First-principles data

At the DFT (r2SCAN) level, MgPd5Zn2 in I4/mmm shows a dNN(Pd–Zn) of 2.59 Å, a dNN(Mg–Pd) of 2.78 Å and a smallest palladium–palladium separation d_min of 2.78 Å.
According to hybrid DFT (HSE06), CeOAt in No. 129 has a calculated bandgap of 3.58 eV.
At the DFT (r2SCAN) level, YSc2Fe in P4/mmm shows a perceptual lightness L* of 76, an a* of 0.00, a b* coordinate in CIELAB colour space of 4 and a colour coordinate C* (CIELAB) of 4.
According to r²SCAN+rVV10, BaDy2Se4 in No. 62 has a m*h,a of 0.35 mₑ, a c-axis hole mass mh,c of 1.4 mₑ and a hole effective mass along [010] of 2.0 mₑ.